First-principles data

MoIr2Rh [Cmcm], manganese on the rhodium site, substitution level 1/8
functional: MACE-MPA-0 (machine-learned potential)
substitutional energy: 0.15 eV

FePtPdNi [R3m], (11-20) surface, t_film = 8.0 Å
functional: r2SCAN
work function Φ: 4.62 eV

Pd2TeSe6 [P-31m]
functional: PBEsol
remark: doubtful: it relaxed to a cell whose proportions differ from the given one's by over 8%
cell volume per atom: 20.8 Å³ per atom

LaZn2GeC [Cmcm]
functional: PET-OMAD-S (machine-learned potential)
θ_D from elastic constants: 307.9 K

scandium nickel borocarbide [I4/mmm], (100) surface, t_film = 8.4 Å
functional: HSE06
remark: doubtful: it includes the strain energy of another functional's geometry
surface energy σ: 2.48 J/m^2

Nb4Si4BiSb3 [I4mm]
functional: SG4
DOS near E_F (about ±0.4 eV): 0.251 states/eV per atom

LaYPdCu [F-43m], silver on the copper site, substitution level 1/8
functional: optPBE-vdW
remark: doubtful: it includes the strain energy of another functional's geometry
substitutional energy: -0.14 eV

Zr5Al2Sb [Fmmm], neutral zirconium-site vacancy (14-fold site), calculated in a cell of 32 atoms
functional: LAK
DOS near E_F (about ±0.4 eV): 0.895 states/eV per atom

Ge3Si [R3m], neutral germanium-site vacancy (site 3 of 6), calculated in a cell of 72 atoms
functional: HSE06
calculated max. energy gap near E_F: 0.533 eV

Sr2AlGeP [P21/m]
functional: r2SCAN+SOC
remark: doubtful: it includes the strain energy of another functional's geometry
E_form: -0.87 eV per atom

YbFe4Ge2 [P42/mnm]
functional: HSE03
calculated band gap: 0.00 eV

Ga2AsSb [I-42d], (110) surface, 8.4 Å film
functional: r2SCAN
electron affinity (EA): 3.90 eV

SnTeS4, sheet
functional: HISS+SOC
ionization energy: 6.61 eV

Hf2ZrRhAu2Al3 [Amm2], (010) surface, t_film = 17.4 Å
functional: HSE06
work function Φ: 3.66 eV

WRhNi6 [I4/mmm]
functional: HISS
calculated band gap: 0.00 eV

Ru2Si [Pnma]
functional: r2SCAN
unit-cell edge length a: 5.263 Å
cell parameter along the b axis: 4.006 Å
cell parameter along the c axis: 7.390 Å

Sc6Au5Ga [C2/m]
functional: HSE06
DOS near E_F (about ±0.4 eV): 0.483 states/eV per atom

SrBiO2Cl [P21/m], (010) surface, t_film = 4.2 Å
functional: LDA
remark: doubtful: it includes the strain energy of another functional's geometry
surface energy σ: 0.55 J/m^2

Ga2SiSe [I-42d], (110) surface, t_film = 10.0 Å
functional: LDA
electron affinity (EA): 4.45 eV

PbCdBr2I2 [C2/m]
functional: HSE06+D3(BJ)
remark: doubtful: it includes the strain energy of another functional's geometry
E_form: -1.07 eV per atom

fcc elemental iron, substitutional aluminum, substitution level 1/27
functional: PBEsol+DMFT
maximum dynamically screened moment of a d shell in the paramagnetic state: 1.678 μ_B
largest unscreened (instantaneous) d-shell local moment: 2.365 μ_B

NaTcCl6 [R-3m]
functional: r2SCAN
volumetric mass density: 2.308 g/cc
nearest-neighbor distance averaged over all atoms: 2.377 Å
mean nearest-neighbour (NN) distance of sodium for a coordination number of 12: 3.488 Å

Mg2Ag3In [Cmmm], neutral carbon interstitial, 36-atom host supercell, chemical potentials taken from the elemental phases
functional: PBEsol
formation enthalpy: 3.49 eV

Y6PdCu5 [Cmmm], manganese on the copper site (site 2 of 3), substitution level 1/15
functional: BEEF-vdW
DOS near E_F (about ±0.4 eV): 0.777 states/eV per atom
spin polarization P close to the Fermi level: -7.77 %
M_tot per cell: 3.4 μ_B
maximum site-projected spin moment: 3.590 μ_B

Ti3MoC4 [R-3m], (11-20) surface, t_film = 6.1 Å
functional: HSEsol
DOS near E_F (about ±0.2 eV): 0.317 states/eV per atom

MgYSn2 [I4/mmm], (100) surface, 4.5 Å film
functional: PBEsol
remark: doubtful
DOS near E_F (about ±0.2 eV): 0.969 states/eV per atom

6R-tantalum(IV) sulfide
functional: r2SCAN+D3(BJ)
DOS near E_F (about ±0.4 eV): 0.510 states/eV per atom

SnSi3C [R3m], (11-20) surface, t_film = 5.5 Å
functional: optPBE-vdW
calculated band gap: 0.00 eV

Fe7Ni [I4/mmm], neutral iron-site vacancy (site 1 of 3), calculated in a cell of 32 atoms
functional: PBEsol
DOS near E_F (about ±0.4 eV): 1.045 states/eV per atom
spin polarization P close to the Fermi level: -11.41 %
M_tot per cell: 68.33 μ_B
maximum site-projected spin moment: 2.615 μ_B

CoSi4 [P3121], Ge substituting for Si (site 2 of 3), 1 in 24
functional: HSE06
substitutional energy: 0.27 eV

Be2SnSiAs4 [I-4]
functional: r2SCAN
unit-cell edge length a: 5.477 Å
cell parameter along the c axis: 10.98 Å
volumetric mass density: 4.682 g/cc
nearest-neighbor distance averaged over all atoms: 2.320 Å
mean nearest-neighbour (NN) distance of arsenic for a coordination number of 4: 2.381 Å

Ba2Au3 [R-3m], (11-20) surface, t_film = 11.9 Å
functional: HSE06
calculated band gap: 0.00 eV